Simulation summary

- Sr3Pd2Sn3 (space group C2/m): DFT-r2SCAN (remark: without LO-TO splitting) highest optical phonon frequency at Γ 199 cm-1
- Au$_{3}$TiMg$_{2}$ (space group #123), (110) slab, film 6.7 angstroms in thickness: DFT-PBEsol surface energy 1.2 J/m^2
- In$_{2}$CuPd$_{9}$ (space group #123): HISS density of states N(E) averaged over approximately E$_{F}$ ± 0.4 eV 0.481 states/eV per atom
- Cu$_{4}$AuGd (space group #216): DFT-PBEsol density of states N(E) averaged over approximately E$_{F}$ ± 0.4 eV 0.495 states/eV per atom, electron spin polarization in an energy window around E$_{F}$ -10.28 %, largest local spin magnetic moment μ$_{spin}$ 6.994 Bohr magnetons